| Formula | System | Method | Remark | Harmonic frequency [cm^-1] | Harmonic vibrational frequency upon H-to-D isotopic substitution [cm^-1] |
|---|---|---|---|---|---|
| (101) surface of α-cristobalite SiO<sub>2</sub> with 4.9 Q³ silanols/nm² | band of the O-H stretch of hydrogen-bonded OH bonded to Hf and Si (one mode per cell) at the reacting site before the step O-HfI3* + H → O-HfI2* + HI (earlier: HfI4 binds at O-H and loses I as HI), computational cell 1.6 nm² in area | r²SCAN+rVV10 | such values missed their lab check in r2SCAN+rVV10 | 3491 | 2543 |